Simulation summary

| compound | space group | case | method | remark | result | observed |
|---|---|---|---|---|---|---|
| low-density a-InGaZnO<sub>4</sub> (ρ = 5.24 g/cm³) | - | O atom (bonded to 2 In and 1 Zn; 2.52 Å from the defect) at interstitial H (charge -1; as a hydroxyl; nearest metals Zn at 2.5 Å, In at 2.7 Å, Zn at 2.7 Å, Ga at 3.0 Å and Zn at 3.2 Å) | r2SCAN meta-GGA | such values missed their lab check; a learned potential made the glass; metals trap two of the electrons, and in HSE06 such forms are almost never as stable as charge +1; includes a lasting rearrangement of the glass | ¹⁷O quadrupolar coupling constant C_Q 4.86 MHz; quadrupolar asymmetry 0.65 | - |
| Si(100)-(2×1) slab fully F-capped at the dimers, one F per dimer atom | - | etch step (*Ge)2SiF2 + F2(g) → (*Ge)SiF3 + *GeF (F2 breaking the Si-Ge back bond; once the site has reacted with 1 F2; Ge in place of two of the site's Si neighbours), 1.18 nm² cell | rev-vdW-DF2//r2SCAN+rVV10 | not checked against measurements | E<sub>ads</sub> before reaction (negative = bound) -0.10 eV; reaction energy relative to the separated reactants -6.82 eV | - |
| bare Ru(0001) | - | ordered monolayer of the phosphonic acid C10H6F17O3P (R-PO(OH)2 → RPO3* + H2, R = 1H,1H,2H,2H-perfluorodecyl), 2.65 molecules per nm², 1 per cell | r2SCAN+rVV10 on rev-vdW-DF2 geometries | this kind of calculation missed its lab check; such changes were mostly too negative | work function change upon coating 0.76 eV | - |
| methylated a-SiO<sub>2</sub> slab modeling SiOCH, bearing 2.8 Si-CH<sub>3</sub> groups and 1.4 OH groups per nm² | - | reaction O-H* + Ru(tmm)(CO)3 → O-Ru(CO)3(tmm·H)* (Ru(tmm)(CO)3 = tricarbonyl(trimethylenemethane)ruthenium) at a full inhibitor layer of acetic acid (bound by AcOH + OH* → C2H3O2* + H2O; 0.7 per nm²), 1.45 nm² cell | ωB97M-V//r2SCAN+rVV10 | not checked against measurements; one patch of a glass that a learned potential made; the slab may have a lower form | ΔE<sub>TS</sub> (vs. separated reactants) 2.16 eV; ΔE‡ (from the adsorbed state) 2.72 eV; increase in TS energy caused by the inhibitor, relative to the uninhibited surface, each at its best site 1.52 eV; ΔE<sub>rxn</sub> (separated reactants → adsorbed products) 0.97 eV | - |
| amorphous Al<sub>2</sub>O<sub>3</sub> surface with an OH density of 7.2 nm⁻² | - | reaction O-H* + Ru(tmm)(CO)3 → O-Ru(CO)3(tmm·H)* (Ru(tmm)(CO)3 = tricarbonyl(trimethylenemethane)ruthenium) at a full inhibitor layer of acetylacetone (enol) (bound by Hacac + OH* → C5H7O2* + H2O; 3.6 per nm²), 1.11 nm² cell | rev-vdW-DF2//r2SCAN+rVV10 | not checked against measurements; a surface atom is drawn up, over an unknown barrier; one patch of a glass that a learned potential made; the slab has a lower form | ΔE<sub>rxn</sub> (separated reactants → adsorbed products) 1.67 eV | - |
| θ-Ni2Si | P63/mmc | - | r2SCAN meta-GGA | the lattice has imaginary phonons at 295 K in one or more functionals | lattice parameter along the a axis 3.869 Å; lattice constant c 4.927 Å | a = 3.797, c = 4.898 Å (NiAs type) |
| H<sub>2</sub>S adsorbed at the a-HfO<sub>2</sub> surface with an F density of 6.7 per nm² | - | coverage 0.84 per nm², intact | r2SCAN+rVV10 | one small patch, and a learned potential made the glass; the surface is metastable, as it has a lower form | shortest interfacial S-Hf bond, adsorbate S to substrate Hf 2.80 Å; largest-magnitude change in S-H bond length on adsorption (signed) 0.006 Å | - |
| bare (110) face of molybdenum | - | reaction Hf(NEtMe)4 → Hf(NEtMe)3* + NEtMe* (Hf(NEtMe)4 = tetrakis(ethylmethylamido)hafnium), 1.12 nm² cell | RPBE//r2SCAN+rVV10 | r2SCAN+rVV10 missed its lab check on barriers; an unconfirmed saddle; crowded by its periodic images | ΔE‡ (from the adsorbed state) 0.76 eV; ΔE<sub>TS</sub> (vs. separated reactants) 1.12 eV | - |
| β-silicon nitride | - | substitutional Ir on the Si site (IrSi), net spin 2 μB at charge -1 and 1 μB at charge -2 | r2SCAN meta-GGA | the spin is unsure; the carrier changes its orbital on the way; such barriers missed their lab check, and real ones can be far lower | nonradiative hole capture barrier in the Marcus approximation, charge state -2 before capture 2.06 eV | - |
| 4H-SiC | P63mc | Co on Si's site, 4H polytype, charge -1, spin 2, on the hexagonal site of Si, about Cs symmetry, nucleus: C with 3 Si at 1.84 to 1.86 Å and 1 Co at 1.98 Å, 1.98 Å from the atom with the most spin, mean of 3 alike | DD-PBE0 on HSE06 geometries | the ground state is unsure | A<sub>iso</sub>(¹³C) 7.70 MHz; b(¹³C) (where A∥ = a + 2b) 4.14 MHz; ∫(ρ↑ − ρ↓) dV over the atom's Voronoi cell 0.193 electrons | - |